DFT results

[r2SCAN] tetragonal RuRh2Zn [P4/mmm, tetragonal]: resistivity times mean free path, ρλ (in the basal plane) = 7.266 10⁻¹⁶ Ω m², resistivity times mean free path, ρλ (along c) = 12.36 10⁻¹⁶ Ω m²
[PBEsol] rhombohedral SnB [R3m, rhombohedral]: resistivity times mean free path, ρλ (in the basal plane) = 9.520 10⁻¹⁶ Ω m², resistivity times mean free path, ρλ (along c) = 17.21 10⁻¹⁶ Ω m²
[r2SCAN] tetragonal Pt2CuAu [I4/mmm, tetragonal]: resistivity times mean free path, ρλ (in the basal plane) = 8.555 10⁻¹⁶ Ω m², resistivity times mean free path, ρλ (along c) = 10.21 10⁻¹⁶ Ω m²
[r2SCAN] HfZrZnAg [P4mm]: resistivity times mean free path, ρλ (in the basal plane) = 16.82 10⁻¹⁶ Ω m², resistivity times mean free path, ρλ (along c) = 34.14 10⁻¹⁶ Ω m²
[PBEsol] tetragonal BaCaCu [P4/nmm, tetragonal]: resistivity times mean free path, ρλ (in the basal plane) = 15.32 10⁻¹⁶ Ω m², resistivity times mean free path, ρλ (along c) = 18.55 10⁻¹⁶ Ω m², Poisson's ratio (Hill average) = 0.290, longitudinal speed of sound in a polycrystal = 2.888 km/s, transverse speed of sound in a polycrystal = 1.571 km/s, elastic Debye temperature = 165.1 K
[PBEsol] hexagonal Ca3Ag [P-6m2, hexagonal], using the Ca3Mg cell parameters: resistivity times mean free path, ρλ (in the basal plane) = 19.26 10⁻¹⁶ Ω m², resistivity times mean free path, ρλ (along c) = 16.50 10⁻¹⁶ Ω m²
[r2SCAN] tetragonal NbNi2Ga [P4/mmm, tetragonal]: resistivity times mean free path, ρλ (in the basal plane) = 6.482 10⁻¹⁶ Ω m², resistivity times mean free path, ρλ (along c) = 11.21 10⁻¹⁶ Ω m²
[r2SCAN] rhombohedral Sc2SbTe [R3m, rhombohedral]: resistivity times mean free path, ρλ (in the basal plane) = 16.23 10⁻¹⁶ Ω m², resistivity times mean free path, ρλ (along c) = 45.29 10⁻¹⁶ Ω m², energy relative to the R-3m structure = 54.97 meV/atom
[r2SCAN] tetragonal TaCuGa2 [P4/mmm, tetragonal]: resistivity times mean free path, ρλ (in the basal plane) = 16.47 10⁻¹⁶ Ω m², resistivity times mean free path, ρλ (along c) = 15.09 10⁻¹⁶ Ω m²
[PBEsol] tetragonal Sr2IrGaN [P4/mmm, tetragonal]: resistivity times mean free path, ρλ (in the basal plane) = 14.20 10⁻¹⁶ Ω m², resistivity times mean free path, ρλ (along c) = 8.620 10⁻¹⁶ Ω m², Poisson's ratio (Hill average) = 0.307, longitudinal speed of sound in a polycrystal = 4.146 km/s, transverse speed of sound in a polycrystal = 2.189 km/s, elastic Debye temperature = 261.6 K
[r2SCAN] InGaAsSb [P4mm], +0.75% biaxial strain in the (001) plane: resistivity times mean free path, ρλ (in the basal plane) = 12.14 10⁻¹⁶ Ω m², resistivity times mean free path, ρλ (along c) = 65.48 10⁻¹⁶ Ω m², energy relative to the unstrained cell = 0.887 meV/atom, mean in-plane stress, positive in tension = 0.759 GPa
[r2SCAN] RuB [P-6m2]: resistivity times mean free path, ρλ (in the basal plane) = 7.989 10⁻¹⁶ Ω m², resistivity times mean free path, ρλ (along c) = 25.07 10⁻¹⁶ Ω m²